diniobium carbide (Nb2C), (010) surface slab, thickness ≈ 8 Å, Zr substituted for the outermost Nb | rev-vdW-DF2 | vacuum work function 3.18 eV
Sb2Sr in No. 11, (110)-oriented surface, film thickness 9.5 Å | r²SCAN+SOC (remark: doubtful: it includes the strain energy of another functional's geometry) | surface energy γ 0.51 J m⁻²
tetragonal IrV, vanadium-site Ni, 1 of 16 replaced | SevenNet-0 (machine-learned potential) | energy of substitution 0.28 eV
Nb2Ta2Ti in No. 12, (100)-oriented surface, film thickness 20.0 Å | PBEsol | vacuum work function 3.95 eV
Al2Au4BaSn2Sr in No. 74 | r2SCAN | alloy formation enthalpy from the P4/nmm parent compounds BaAu2AlSn and SrAu2AlSn 1.169 meV per atom
KNaRbSb in No. 164, (10-10)-oriented surface, film thickness 9.7 Å | MS1 | ionisation energy 2.36 eV
ordered CdTe0.75Se0.25 in No. 8 | Stillinger-Weber (force field) | volume per atom 32.3 Å3/atom
ordered Ba0.5Ca0.5F in No. 166, (10-10)-oriented surface, film thickness 6.3 Å | HSE06 | vacuum work function 2.41 eV
BaPtGa2 in R-3m | SevenNet-l3i5 (machine-learned potential) | enthalpy of formation -0.73 eV per atom
LiNbO3-type zinc metatitanate in No. 161, Ti-site Ir, 1 of 8 replaced | HSE06 | calculated HOMO-LUMO gap 1.623 eV | total magnetic moment per cell 1 μ_B
Ba2MgAg3Sn4 in C222, As substituting for Sn (site 1 of 3), 1 in 12 | HSE06 | electronic DOS in a window of about ±0.4 eV centered on the Fermi energy 0.357 states/eV per atom
MgS8Sr3Y3 in No. 166 | HSE06 | electronic DOS in a window of about ±0.4 eV centered on the Fermi energy 0.181 states/eV per atom
IrPd2Te6 in No. 162 | r2SCAN | volume per atom 25.1 Å3/atom
NaPRb2 in No. 194, (10-10)-oriented surface, film thickness 4.6 Å | sX-LDA | vacuum work function 1.81 eV
CGe5Si2 in No. 6 | r2SCAN | electronic DOS in a window of about ±0.4 eV centered on the Fermi energy 0.085 states/eV per atom
CuPt9Sn2 in No. 123, Pt-site Ir (site 4 of 4), 1 of 18 replaced | r2SCAN | unit-cell parameter a 3.972 Å | cell length c 11.89 Å | average distance from the dopant site to its 12 nearest neighbors 2.778 Å | relative change in volume per atom -0.285 %
CaSr2 in No. 139 | PET-MAD-S 1.6 (machine-learned potential) | volume per atom 52.1 Å3/atom
Al2WZn in No. 119, (100)-oriented surface, film thickness 7.4 Å | PBEsol | vacuum work function 4.39 eV
AgIn2Sr in No. 63, neutral antisite Ag on the In sublattice, periodic cell with 32 atoms | r²SCAN+SOC | electronic DOS in a window of about ±0.4 eV centered on the Fermi energy 0.382 states/eV per atom
NiSi2Sr in No. 166, (10-10)-oriented surface, film thickness 6.7 Å | MACE-MPA-0 (machine-learned potential) | surface energy γ 1.13 J m⁻²
MnAu3 in P63/mmc, (0001) surface, 7.0 Å film | optPBE-vdW (remark: not the ground state) | maximum local spin moment 4.134 μ_B
Au2SbF8 in C2/m | rev-vdW-DF2 | enthalpy of formation -1.49 eV per atom
CrNbP in No. 189, (10-10)-oriented surface, film thickness 5.5 Å | HSE03 | magnetic moment 0.57 μ_B/atom
Ni4RuSi10 in No. 12, Ni-site Pt (site 2 of 2), 1 of 12 replaced | HSE03 | electronic DOS in a window of about ±0.4 eV centered on the Fermi energy 0.204 states/eV per atom
Zr4SnPN2 in P-6m2, neutral Sn vacancy, 32-atom cell | PBEsol | electronic DOS in a window of about ±0.4 eV centered on the Fermi energy 0.402 states/eV per atom
Al2C2HfTi3 in No. 156, Ti-site Zr (site 3 of 3), 1 of 12 replaced | r2SCAN | electronic DOS in a window of about ±0.4 eV centered on the Fermi energy 0.351 states/eV per atom
ordered SrSn0.75Si0.25 in No. 25 | r2SCAN | volume per atom 33.2 Å3/atom
BaCaGa in No. 129, neutral native Ca interstitial, periodic cell with 24 atoms | r2SCAN | electronic DOS in a window of about ±0.4 eV centered on the Fermi energy 0.993 states/eV per atom
Al3As4Ga2Sb in No. 44, neutral Al monovacancy (site 1 of 3), supercell size: 30 atoms, reference: pure elements | PET-MAD-S 1.6 (machine-learned potential) | energy of formation 4.19 eV
Al8Ir2W in No. 71, (001)-oriented surface, film thickness 16.5 Å | r2SCAN | surface energy γ 1.96 J m⁻²
A15 Nb3Pt, Nb-site Sr, 1 of 24 replaced | r2SCAN | energy of substitution 3.18 eV
Ca2O8Ru3 in No. 12, (110)-oriented surface, film thickness 9.9 Å | r2SCAN | electronic DOS in a window of about ±0.2 eV centered on the Fermi energy 0.282 states/eV per atom | maximum local spin moment 1.171 μ_B